Computed values

Q: What does PBEsol give for substitutional Y on the Ba site (Y(Ba)) in BaC2 (C2/c) (1 in 8) (remark: doubtful: the cell isn't fully relaxed)?
A: The substitutional energy is -0.65 eV.

Task: estimate the PBEsol result for a neutral Ga-on-Al antisite (site 1 of 3) in Sr2ZnGa3Al4 (P-4m2) (40-atom cell).
Answer: density of states within about 0.4 eV of the Fermi energy 0.254 states/eV per atom

Q: What does HSE06 give for a neutral Pt vacancy (V(Pt)) in PdPtTiMg (F-43m) (32-atom cell, from the pure elements) (remark: doubtful: it includes the strain energy of another functional's geometry)?
A: The energy of formation is 2.73 eV.

Task: estimate the r2SCAN result for neutral antisite Ni on the Ta sublattice (Ni(Ta)) in Ni7Ta (Fm-3m) (32-atom cell).
Answer: average nearest-neighbor outward relaxation at the defect site -0.043 Å and maximum host-atom displacement 0.043 Å